DFT results

According to r²SCAN, Ba2RhPd (0001) (P-3m1) (remark: perhaps lowered by a distortion) has an E_surf of 0.63 J m⁻².